First-principles data

* rhombohedral Bi10Se3 in R-3m, rhombohedral, P substitutional on Se (PSe) (3-fold site), site fraction 1/12: rVV10 substitution energy 1.02 eV
* orthorhombic LaBiAl2O6 in Imm2, orthorhombic, Ti substitutional on Bi (TiBi), site fraction 1/4: PET-OMat-S (machine-learned potential) substitution energy -2.85 eV
* tetragonal Ti2WAgAl8 in P4mm, tetragonal, Cd substitutional on Al (CdAl) (next to 8 Al and 4 W), site fraction 1/16: DFT-LDA (remark: doubtful: it includes the strain energy of another functional's geometry) substitution energy 0.68 eV
* monoclinic ordered GaP0.25As0.625Sb0.125 in Pm, monoclinic, Zn substitutional on Ga (ZnGa) (site 5 of 8), site fraction 1/16: DFT (PBEsol) substitution energy 0.46 eV
* Mg5RhAg in P4/mmm, Pd substituting for Rh, 1 in 4: HSE06 hybrid DFT substitution energy -0.22 eV
* tetragonal Hf4RhZn in P4/mmm, tetragonal, Ti substitutional on Hf (TiHf) (13-fold site), site fraction 1/16: AM05 (remark: doubtful: it includes the strain energy of another functional's geometry) substitution energy 0.22 eV
* cubic RuRhZnSn in F-43m, cubic, Al substitutional on Zn (AlZn), site fraction 1/8: r2SCAN+D3(BJ) (remark: doubtful: it includes the strain energy of another functional's geometry) substitution energy -1.23 eV
* magnetite (Fe3O4) in Fd-3m, C substituting for O, 1 in 16: DFT (PBEsol) (remark: doubtful) substitution energy 3.59 eV
* triclinic Tl3Cu3Ta2S8 in P1, triclinic, Se substitutional on S (SeS) (site 1 of 4), site fraction 1/16: r2SCAN meta-GGA substitution energy 0.29 eV
* trigonal CuAl5 in P-3m1, trigonal, Au substitutional on Cu (AuCu), site fraction 1/4: MACE-MPA-0 (machine-learned potential) substitution energy -0.41 eV
* tetragonal Ca2MgPd3As4 in P-4m2, tetragonal, Pt substitutional on Pd (PtPd) (4-fold site), site fraction 1/12: DFT (PBEsol) substitution energy 0.08 eV
* monoclinic CaGa4O7 in C2/c, monoclinic, C substitutional on O (CO) (site 1 of 4), site fraction 1/14: r2SCAN+D3(BJ)-ATM substitution energy 7.68 eV
* tetragonal CaPdPtGe2 in I-4m2, tetragonal, Au substitutional on Pd (AuPd), site fraction 1/5: SevenNet-0 (machine-learned potential) substitution energy 0.77 eV
* LiNbO2 in P63/mmc, Au substituting for Li, 1 in 8: DFT-LDA (remark: doubtful: it includes the strain energy of another functional's geometry) substitution energy 7.23 eV
* cinnabar-type HgSe, Mo substitutional on Hg (MoHg), site fraction 1/12: MACE-MPA-0 (machine-learned potential) (remark: doubtful: it includes the strain energy of another functional's geometry) substitution energy 0.88 eV
* ScZrN2 in R-3m, As substituting for N, 1 in 14: r2SCAN meta-GGA substitution energy 4.52 eV
* GeS2 in Pc, B substituting for Ge (site 5 of 6), 1 in 12: r2SCAN meta-GGA (remark: doubtful: it includes the strain energy of another functional's geometry) substitution energy 1.07 eV
* monoclinic Sr2PdZn5 in P21/m, monoclinic, Ga substitutional on Zn (GaZn) (3-fold site), site fraction 1/20: r2SCAN meta-GGA substitution energy -0.37 eV
* trigonal AgAl5 in P-3m1, trigonal, Ni substitutional on Al (NiAl) (site 1 of 3), site fraction 1/20: DFT (PBEsol) substitution energy -0.84 eV
* monoclinic SnSi5Ge6 in P2, monoclinic, P substitutional on Ge (PGe) (next to 3 Si and 1 Sn), site fraction 1/12: PET-OMat-S (machine-learned potential) substitution energy 0.09 eV
* CaOF in C2/m, P substituting for O, 1 in 8: DFT (PBEsol) substitution energy 3.63 eV
* rhombohedral ordered Cd0.25Zn0.75Se0.25Te0.75 in R3m, rhombohedral, Bi substitutional on Te (BiTe) (site 3 of 3), site fraction 1/12: SevenNet-0 (machine-learned potential) substitution energy 1.17 eV
* hexagonal LiO, Re substitutional on Li (ReLi) (site 1 of 2), site fraction 1/16: r2SCAN meta-GGA (remark: doubtful: two programs disagree under PBEsol) substitution energy -3.58 eV
* monoclinic Ca6S5 in C2/m, monoclinic, N substitutional on S (NS) (site 3 of 3), site fraction 1/15: DFT (PBEsol) substitution energy 2.58 eV
* monoclinic ordered In0.125Ga0.875P0.625As0.375 in Pm, monoclinic, Sn substitutional on Ga (SnGa) (site 2 of 7), site fraction 1/28: rev-vdW-DF2 (remark: doubtful: it includes the strain energy of another functional's geometry) substitution energy 1.28 eV
* orthorhombic Y5Pt2Ag in Fmmm, orthorhombic, Ir substitutional on Pt (IrPt), site fraction 1/8: DFT (PBEsol) substitution energy 0.56 eV
* monoclinic PtNi7Ge5Si3 in Pm, monoclinic, Fe substitutional on Ni (FeNi) (site 2 of 7), site fraction 1/14: PET-OMat-S (machine-learned potential) substitution energy 0.34 eV
* tetragonal Cu2NiAsS4 in I-42m, tetragonal, Zn substitutional on Cu (ZnCu), site fraction 1/8: SevenNet-l3i5 (machine-learned potential) substitution energy -0.73 eV
* CdI2-type HfTe2, Pb substitutional on Hf (PbHf), site fraction 1/9: r2SCAN+D3(BJ) substitution energy 3.10 eV
* Y2Pd5Cu5 in Pmmm, Cd substituting for Pd (next to 4 Cu, 5 Pd and 3 Y), 1 in 10: r2SCAN meta-GGA substitution energy 0.86 eV
* orthorhombic Sr2MgIr4Sb3 in C222, orthorhombic, Pt substitutional on Ir (PtIr) (site 1 of 3), site fraction 1/12: r2SCAN+SOC (remark: doubtful: it includes the strain energy of another functional's geometry) substitution energy -0.32 eV
* chalcopyrite AgGaSe2, Sn substitutional on Ga (SnGa), site fraction 1/8: r2SCAN+rVV10 (remark: doubtful: it includes the strain energy of another functional's geometry) substitution energy 1.56 eV